Formula  Space group  Case  Functional  Remark  Result  measured
H2O(ads) → OH(ads) + H(ads) on Mo(110) at an O precoverage of 8.0 nm⁻²  -  A = 1.12 nm²  harmonic transition-state theory on rev-vdW-DF2  this method missed its lab check on clean surfaces' barriers; the barrier may be too high, as the path starts above the reactants' lowest state  log10 kf(200 °C) in s⁻¹ 6.9; log10 kf(300 °C) in s⁻¹ 8.0; log10 kf(400 °C) in s⁻¹ 8.8; log10 of the reverse rate constant in s⁻¹ at 300 °C, per site at unit coverages -0.3  -
anatase TiO2 (112) (bulk I41/amd, free-standing slab, 6 cation layers)  -  1 O replaced by NH on each surface per 29 Å² cell  r2SCAN on r2SCAN+rVV10 geometries  not checked against measurements; these methods wrongly put other TiO2 phases below rutile  energy relative to the bulk rutile (P42/mnm) phase and free NH3 and H2O at 0 K 444.8 meV per cation; bulk transformation energy from rutile (P42/mnm) to the polymorph from which the slab was cut -42.5 meV per cation  -
gaseous FeBr(CO)3⁺  -  quintet, cation of: bromotricarbonyliron  ωB97X-D3(BJ)  -  ZPE correction 0.621 eV; lowest harmonic vibrational frequency 37 1/cm; highest harmonic vibrational frequency 2342 1/cm  -
bare W(110) vs. AlN(0001) with θ(NH2) = 0.75 and θ(NH3) = 0.25 per top Al atom  -  initial uptake of tetrakis(dimethylamido)hafnium after the inhibitor acetylacetone (enol) (100 Pa; a layer with a one-molecule gap in each cell wherever it stays), precursor pressure of 10 Pa  transition-state theory on rev-vdW-DF2//r2SCAN+rVV10 (no better than guessing on published processes)  this method missed its lab check on sticking probabilities; first steps on ideal surfaces, not a film's selectivity; this approach missed its lab check on selectivity; uptake on W(110) is rough  log10 of the uptake selectivity for W(110) over AlN (ratio of rates) at 150 °C 5.8; log10 of the uptake selectivity for W(110) over AlN (ratio of rates) at 250 °C 4.2; log10 of the uptake selectivity for W(110) over AlN (ratio of rates) at 350 °C 3.1  -
bare RuAl(110)  -  N atom (bonded to H and 2 C, and to Ru of the surface) of intact adsorbed HNMe2, coverage 1.00 per nm²  r2SCAN on r2SCAN+rVV10 geometries  -  Bader atomic charge q(N) in the electronic ground state -1.11 e; q_Bader(N) with the core hole (hole charge included) -1.18 e; gain in QTAIM electron population of the adsorbate due to the core hole (exaggerates the charge transfer) 0.39  -
Cr3Si-type Mo3Si  -  -  rev-vdW-DF2  -  heat of formation -0.30 eV/atom  formation enthalpy = -125.2 kJ/mol, or -0.3244 eV/atom (single crystal, 298 K)
Al(N(CH3)2)2Cl/Al3Ta(110) (Al-terminated)  -  -  rev-vdW-DF2  -  vibrational zero-point energy change accompanying adsorption 0.05 eV; q_ads (Bader) -0.87 e; adsorbate-induced work function change, one adsorbate per 1.4 nm² -0.34 eV; highest harmonic vibrational frequency of the adsorbate 3009 1/cm  -
gas-phase dissociation Zn(NMe2)2⁺ → Zn(NMe2) + NMe2⁺  -  -  ωB97M-V//ωB97X-D3(BJ)  not checked against measurements; a ground state's spin is unsure; the ion is taken intact, though it has a lower isomer  fragmentation energy at 0 K 4.38 eV  -
a shorted capacitor of tetragonal (P4mm) PbTiO3 (001) between Al(001) electrodes  -  17 cation planes thick, ending in TiO2, fcc Al strained to fit the film, abrupt single-domain model, at the interface that the polarization points toward  r2SCAN+rVV10  not checked against measurements  interplanar distance from the film's interfacial cation layer to the nearest electrode plane 1.98 angstrom; first-layer buckling of the electrode 0.00 angstrom; areal Bader charge density of the nearer half of the electrode 4.41 e/nm²; ⟨q_Bader⟩ of the film's outermost O atoms -1.41 e; maximum height of the film's O atoms above its outermost cation plane -0.07 angstrom  -
clean Ru(0001)  -  tricarbonyl(2,3-dimethylbutadiene)ruthenium adsorbed on a full inhibitor layer of pyridine (bound by pyridine → pyridine*; 2.5 per nm²), less one molecule per cell,, supercell area of 1.57 nm²  transition-state theory on rev-vdW-DF2//r2SCAN+rVV10  not checked against measurements; with estimated vibrations  activation energy of non-dissociative desorption at 250 °C (Arrhenius) 3.19 eV; log10 of the rate constant for non-dissociative desorption in s⁻¹ at 150 °C -18.2; log10 of the rate constant for non-dissociative desorption in s⁻¹ at 250 °C -10.9; log10 of the rate constant for non-dissociative desorption in s⁻¹ at 350 °C -6.0  -
Ti_Sc defect 4.9 Å beneath the Al/Sc-terminated (111) surface of Al3Sc  -  -  rev-vdW-DF2  this method missed its lab check on pure metals  substitutional formation energy E_form (Ti supplied by solid titanium, Sc removed to solid scandium) 0.33 eV  -
amorphous InGaZnO4  -  O atom (bonded to 1 In, 2 Ga and 1 Zn at 1.83 to 2.15 Å), defect-free, quenched sample 2  r2SCAN with semicore states  such values missed their lab check; a learned potential made the glass  ¹⁷O quadrupolar coupling constant C_Q -2.73 MHz  -
H-covered Ge(001)-2×1, strained by −3.0% in its plane  -  reaction H* + H* → H2(g) (recombinative desorption) with one atom from each of two neighbouring top atoms that aren't dimerised (GeH-H and GeH-H), 2.41 nm² cell  transition-state theory on RPBE//r2SCAN+rVV10  r2SCAN+rVV10 missed its lab check on barriers; a lower path may exist  log10[k(300 °C)/s⁻¹] -0.7; log10[k(400 °C)/s⁻¹] 1.8; log10[k(500 °C)/s⁻¹] 3.6  -
Si4O5N2 in non-crystalline form  -  reaction Si-O + HF → Si-F + H-O of one molecule with one Si-O bond, scission of a representative 1.59 Å bond, with 4 O around the attacked silicon and 2 Si subtending 128° at the leaving oxygen  r2SCAN+rVV10  a learned potential made the glass; the attacked bond doesn't fully break; a higher saddle may lie on the way  calculated Eg(Γ) at the transition state 4.89 eV  -
SiCl4 adsorbate on hydroxylated monoclinic HfO2(-111) with surface densities of 2.3 nm⁻² terminal OH, 2.3 nm⁻² bridging OH and 2.3 nm⁻² H2O  -  molecular adsorption, coverage 0.76 nm⁻²  RPA+rSE@PBEsol//r2SCAN+rVV10  not checked against measurements; at best metastable, as a reacted form is lower in r2SCAN+rVV10; a bond of the surface opens  E_slab+ads − E_slab − E_ads,free -1.37 eV  -
free-standing α-Al2O3(01-12) thin film (corundum, R-3c, 8 cation layers)  -  Miller indices referred to a 4.8 × 4.8 × 13.0 Å cell, 2 HF adsorbed per 24 Å² surface cell on each side  r2SCAN on r2SCAN+rVV10 geometries  not checked against measurements  surface energy (mean of both faces, relative to the crystal and free HF at 0 K) -0.86 J/m²; relative energy (bulk R-3c corundum plus free HF at 0 K taken as zero) -163.4 meV per cation; reaction energy per HF taken up by the bare film (negative if exothermic) -2.136 eV  -
the aqueous cleavage of the Si-Si bond of SiH(SiH3)2-SiH3 (a cluster model of silicon) by F⁻  -  3 further explicit waters, etchant at 1 mol/L, an alternative to the lowest path found, direct path with no adduct  ωB97M-V/C-PCM//B3LYP-D4  this method missed its lab check  effective activation Gibbs energy at 25 °C (maximum rise above the lowest preceding minimum, reactants included) 115.5 kJ mol⁻¹  -
hydrogenated amorphous carbon (a-C:H) with 36% H (modelled as C96H54)  -  reaction C=C + H2O → C(OH)-CH of one molecule with one C=C bond, at one 1.33 Å bond picked as typical, with the attacked C bonded to 3 C, and the double bond's other C to 3 C at angles of 108° and 125° to the bond  r2SCAN on r2SCAN+rVV10 geometries  barely checked against measurements; the glass is a bond-switching model; probably about 0.2 eV too low, to judge by coupled cluster on molecules; the highest of 2 saddles  barrier height ΔE‡ relative to the infinitely separated molecule and glass 2.78 eV; activation energy relative to the molecule's lowest-energy state next to the bond 2.74 eV  -
Pt  Fm-3m  solute Cu on the (111) surface, unreconstructed, with the B step (close-packed, with a triangular microfacet), on the vicinal (332) surface with terraces 12.8 Å wide, one Cu per 8.3 Å of step, with Cu as an adatom on the terrace, in an hcp hollow  GGA-PBEsol  not checked against measurements; on a coarse k-mesh  site energy referenced to the most favourable on-terrace adatom site 0.04 eV  -
H-passivated Si(001)-2×1  -  reaction GeCl2(g) + H* → GeHCl2* (insertion in a surface bond) at a surface Ge atom next to Si, simulation cell of area 2.36 nm²  r2SCAN+rVV10  -  zero-point vibrational energy (ZPVE) correction to the barrier from the adsorbed state -0.02 eV; vibrational zero-point contribution to the saddle-point energy relative to the reactants at infinite separation -0.01 eV; zero-point vibrational energy (ZPVE) correction to the adsorption energy prior to reaction 0.01 eV; zero-point correction to the reaction energy (from the separated reactants to the product) 0.05 eV  -
CHCHCHCHC* dissociation to CCHCHCHC* + H* over the hexagonal MoSi2(10-11) surface with Si termination  -  -  optB88-vdW//rev-vdW-DF2  not checked against measurements  reaction energy relative to isolated adsorbed species, without coadsorbate interactions 0.24 eV  -
amorphous 2:2:1 indium-gallium-zinc oxide  -  O atom (bonded to 1 In and 2 Zn at 1.94 to 2.04 Å), no defects, quench #8  r2SCAN with semicore states  such values missed their lab check; a learned potential made the glass  ¹⁷O quadrupolar coupling constant C_Q 4.72 MHz  -
near-interface Si vacancy in a pseudomorphic Si0.75Ge0.25/Si(001) heterostructure  -  3.4 Å inside the Si0.75Ge0.25 layer from interface no. 1, 4-fold Si coordination  r²SCAN  one site in one model; a nearby site is lower; a lower state of another sort isn't counted; the same calculation in HSE06 missed its lab check  0/-2 trap level above the Si0.75Ge0.25 valence band edge 0.17 eV  -
cubic Ir  Fm-3m  silver impurity atoms dissolved  optB86b-vdW on r2SCAN geometries  the same calculation in r2SCAN missed its lab check on differences between solutes  Q_vac (equilibrium, from the most stable site) 4.08 eV  -